Computed values

Task: estimate the r2SCAN meta-GGA result for Rh₃In₆Te (100) in Fmm2, No. 42.
Answer: ΔE_ads of undissociated CO₂ at the r²SCAN level -0.16 eV

Task: estimate the r2SCAN meta-GGA result for Na₂Hg₃In (0001) in P6̄m2, No. 187.
Answer: ΔE_ads of undissociated CO₂ at the r²SCAN level -0.09 eV